First-principles data

## Pd7BiTe2 in I4/mmm, (100) surface, 4.3 Å film
DFT-HSE06 results
remark: doubtful
E_vac − EF: 4.4 eV

## tantalum niobium carbide TaNb₂C₃ in No. 129, (100)-oriented surface, 6.3 Å film
DFT-HSE06 results
E_vac − EF: 4.1 eV

## Mo-Pt compound MoPt₄ in No. 87, (100)-oriented surface, 6.2 Å film
HISS results
E_vac − EF: 5.3 eV

## yttrium zirconium nitride YZrN₂ in No. 123, (110)-oriented surface, 4.7 Å film
DFT-HSE06 results
remark: doubtful
E_vac − EF: 2.4 eV

## Mo-Cu compound MoCu in No. 123, (110)-oriented surface, 9.0 Å film
SCAN+rVV10 results
E_vac − EF: 4.4 eV

## Zr-Au compound Zr₈Au in No. 139, (100)-oriented surface, 9.5 Å film
DFT-PBEsol results
E_vac − EF: 3.5 eV

## Y-Au-Al compound YAu₈Al₂ in No. 12, (110)-oriented surface, 8.1 Å film
DFT-PBEsol results
E_vac − EF: 4.9 eV

## Ti-Mo compound Ti₄Mo in No. 87, (101)-oriented surface, 8.7 Å film
DFT-r2SCAN results
E_vac − EF: 3.6 eV

## ordered LaTe₀.₇₅S₀.₂₅ in No. 166, (112̄0)-oriented surface, 10.9 Å film
DFT-HSE06 results
E_vac − EF: 2.6 eV

## Sc3Si in Pnma, (001) surface, 8.4 Å film
DFT-HSE06 results
E_vac − EF: 3.0 eV

## Fe-Ni compound FeNi₂ in No. 189, (101̄0)-oriented surface, 5.9 Å film
DFT-HSE06 results
remark: doubtful: the cells may be in different spin or electronic states, so their differences needn't come from the stated change
E_vac − EF: 4.6 eV

## Ca6AgGa5 in Cmmm, (010) surface, 15.3 Å film
BEEF-vdW results
remark: doubtful: the cells may differ in a second way, such as a distortion that only some of them made, so their differences needn't come from the stated change
E_vac − EF: 3.3 eV

## hafnium titanium selenide Hf₂TiSe₆, Sb-for-Ti substitution in a sheet, 1 in 4
DFT-PBEsol results
E_vac − EF: 5.6 eV

## ThSi2-type YSi₂, (110)-oriented surface, 11.1 Å film
HISS results
E_vac − EF: 3.9 eV
observed: YSi2 (phase not stated): work function = 3.48 eV (thermionic emission)

## scandium zirconium nitride ScZr₂N₃, (101̄0) slab, about 11 Å thick ({211} on the underlying cubic axes), with P for the outermost N
DFT-HSE06 results
E_vac − EF: 4.2 eV

## Nb₄B₂SnAs in No. 187, (112̄0)-oriented surface, 6.6 Å film
DFT-PBEsol results
E_vac − EF: 4.1 eV

## Zr-Mn compound Zr₆Mn₇ in No. 166, (101̄1)-oriented surface, 12.5 Å film
DFT-r2SCAN results
E_vac − EF: 3.4 eV

## calcium scandium copper germanide CaScCu₂Ge₂ in No. 164, (112̄0)-oriented surface, 6.3 Å film
DFT (LDA) results
E_vac − EF: 4.2 eV

## calcium platinum phosphide Ca₂PtP, (010) slab, about 9 Å thick (on the ordered crystal's own axes), with Sr for the outermost Ca
vdW-DF3-opt1 results
E_vac − EF: 2.9 eV

## Zr-Ti-Co compound ZrTi₄Co in No. 123, (110)-oriented surface, 8.3 Å film
DFT (LDA) results
E_vac − EF: 3.5 eV

## Ag-Cu compound AgCu₃ in No. 129, (100)-oriented surface, 8.2 Å film
vdW-DF3-opt2 results
E_vac − EF: 4.7 eV

## Sr2Pd2Ga, (100) film, about 10 Å thick (on the ordered crystal's own axes)
DFT-r2SCAN results
E_vac − EF: 2.6 eV

## Ag-Zn-Ga compound Ag₄Zn₂Ga₅ in No. 12, (001)-oriented surface, 6.3 Å film
BEEF-vdW results
E_vac − EF: 4.5 eV

## magnesium lanthanum palladium silicide MgLaPdSi₂ in No. 119, (100)-oriented surface, 10.4 Å film
DFT-HSE06 results
E_vac − EF: 3.8 eV

## CaGaAl2, (001) film, about 11 Å thick (on the ordered crystal's own axes), with Sn for the outermost Al
DFT-PBEsol results
E_vac − EF: 4.1 eV

## USb in Fm-3m, (001) surface, 9.1 Å film
PBEsol+SOC results
E_vac − EF: 3.7 eV

## Ta-V-Fe compound Ta₂VFe in No. 123, (110)-oriented surface, 8.7 Å film
DFT-HSE06 results
remark: doubtful
E_vac − EF: 4.5 eV

## calcium rhodium phosphide CaRhP in No. 198, (001)-oriented surface, 6.1 Å film
DFT-PBEsol results
E_vac − EF: 3.6 eV

## Nb₆CN₂, (101̄0) slab, about 9 Å thick (on the ordered crystal's own axes), with Ti for the outermost Nb
optB88-vdW results
E_vac − EF: 3.2 eV

## calcium yttrium telluride CaY₂Te₃ in No. 164, (112̄0)-oriented surface, 10.9 Å film
vdW-DF2 results
E_vac − EF: 3.4 eV

## Ca-La-Zn compound Ca₂LaZn₃ in No. 123, (110)-oriented surface, 10.2 Å film
HSE12s results
E_vac − EF: 3.0 eV

## V-Mo-Rh compound V₃Mo₂Rh in No. 123, (101)-oriented surface, 8.6 Å film
BEEF-vdW results
E_vac − EF: 3.8 eV